First-principles data

Crystal & Symmetry & System & Theory & Remark & Result \\
\hline
gas-phase reaction Co(MeCp)(CO)2 → Co(CO)2 + MeCp & - & - & a collision-limit estimate on CCSD(T)//PBE0-D3(BJ) & not checked against measurements; a large T1 diagnostic & upper limit of log10 k∞ (k∞ in s⁻¹) at 200 °C -23.6; upper limit of log10 k∞ (k∞ in s⁻¹) at 300 °C -16.0; upper limit of log10 k∞ (k∞ in s⁻¹) at 400 °C -10.7 \\
Ir & Fm-3m, cubic & constant hydrostatic P = −2 GPa, tension ∥ [111], other σij relaxed, σ and ε referenced to the state under P alone & r2SCAN & - & volume change at 1% tensile strain 0.6 %; volume change at 2.5% tensile strain 1.5 %; volume change at 5% tensile strain 3.2 % \\